First-principles data

| compound | symmetry | case | theory | remark | distance from the Pd atom to its nearest neighbour, O (charge +4) [Å] | displacement of the Pd atom from the lattice site (charge +4) [Å] | distance from the Pd atom to its nearest neighbour, O (charge +2) [Å] | displacement of the Pd atom from the lattice site (charge +2) [Å] | distance from the Pd atom to its nearest neighbour, O (charge 0) [Å] | displacement of the Pd atom from the lattice site (charge 0) [Å] |
|---|---|---|---|---|---|---|---|---|---|---|
| ordered Hf<sub>0.5</sub>Zr<sub>0.5</sub>O<sub>2</sub> | No. 4 | palladium substitutional on zirconium (PdZr), an ordered alloy | HSE | this charge state isn't settled | 1.92 | 0.49 | 1.93 | 0.33 | 1.97 | 0.35 |